Compound	Symmetry	System	Method	Remark	Result
(CH3)3CN* → CH3C(CH2)(CH3)N* + H* on the Al-terminated Al3Ta(110) surface	-	-	rev-vdW-DF2	this method missed its lab check	forward barrier Ea,fwd, referenced to the adsorbed reactant 1.87 eV
bare Ru(0001)	-	RuO4 adsorbed on a full inhibitor layer of iodoethane (bound by EtI → C2H4* + I* + ½ H2; 2.5 per nm²), 1.57 nm² cell	r2SCAN+rVV10	the inhibitors move aside, over an unknown barrier	d_min(O_molecule–Ru_surface) 1.94 Å; precursor Ru height relative to the top of the undisturbed layer (highest heavy atom) 0.6 Å; adsorbate net charge from Bader analysis -1.43 e
gaseous ZrS2	-	name: zirconium disulfide	binary-encounter-Bethe (BEB) theory on Hartree-Fock orbitals with an ωB97M-V threshold	not checked against measurements; Hartree-Fock's electronic state may differ from DFT's	⟨σ_ion v⟩ for Maxwellian electrons at kT_e = 2 eV 1.1e-15 m³/s; ⟨σ_ion v⟩ for Maxwellian electrons at kT_e = 3 eV 7e-15 m³/s; ⟨σ_ion v⟩ for Maxwellian electrons at kT_e = 5 eV 3.5e-14 m³/s; ⟨σ_ion v⟩ for Maxwellian electrons at kT_e = 10 eV 1.4e-13 m³/s
cubic Rh	Fm-3m	unsupported (110) film with a thickness of 2.29 nm, made, 17 atomic layers	PBEsol on rescaled r2SCAN geometries	functionals differ widely on its moments	maximum atomic magnetic moment 0.00 μB
gaseous HC3N⁻	-	doublet, anion of: cyanoacetylene	ωB97X-D3(BJ)	-	highest Hirshfeld spin population on one C atom that bears no H 0.30; Hirshfeld spin density on N 0.13
low-density amorphous structure of InGaZnO4 at 5.24 grams per cubic centimetre	-	O atom (bonded to 2 In and 2 Ga; 3.29 Å from the defect) at an O vacancy holding one H (charge +1; as H on metal; the missing O was bonded to 2 Ga and 1 Zn; nearest metals Ga at 1.8 Å, Ga at 2.1 Å, Zn at 2.7 Å, In at 3.6 Å and In at 3.9 Å)	LAK on r2SCAN geometries	such values missed their lab check; a learned potential made the glass; the sign means little, as η is near 1	¹⁷O NMR quadrupolar coupling parameter C_Q 3.30 MHz
amorphous Si3N4, surface groups: 4.3 NH2/nm² + 4.3 NH/nm²	-	reaction HCOOH → O2CH* + H* (by O-H scission, opening one of the surface's Si-N bonds), 1.16 nm² cell, gas at 10 Pa	transition-state theory on rev-vdW-DF2//r2SCAN+rVV10	this method missed its lab check on sticking probabilities; its edge-sharing tetrahedra may be unusually reactive; one patch of a glass that a learned potential made; the product can fall back, so it assumes a further step that takes 1 s; the saddle may be that of another motion; the slab has a lower form; with estimated vibrations	log10 of the site-normalised net rate (s⁻¹) at 150 °C, parallel reactions not considered -4.1; log10 of the site-normalised net rate (s⁻¹) at 250 °C, parallel reactions not considered -5.9; log10 of the site-normalised net rate (s⁻¹) at 350 °C, parallel reactions not considered -7.0; log10 of the site-normalised net rate (s⁻¹) at 450 °C, parallel reactions not considered -7.9
I transfer from adsorbed cyclo[CH(SiI3)CHCHCHCH] to the Si-terminated IrSi(011) surface (indexed with b < a < c) to form adsorbed cyclo[CH(SiI2)CHCHCHCH]	-	-	RPBE//rev-vdW-DF2	-	forward barrier Ea,fwd, referenced to the adsorbed reactant 1.05 eV; TS energy vs. gas-phase reactant 0.55 eV